a-SiO2 with CH3 bonded to surface Si at 4.1 groups/nm², C atom (in a molecule with no bond to the surface; bonded to H and 2 C; one of 5 alike) of intact adsorbed aniline, at a coverage of 0.69/nm² | PBEsol ΔSCF on r2SCAN+rVV10 geometries (remark: its lab check passed, but had no case like this; one small patch, and a learned potential made the glass) | carbon 1s ionisation energy referred to the adsorbate-free surface's vacuum level after calibration against a single measured line: 288.75 eV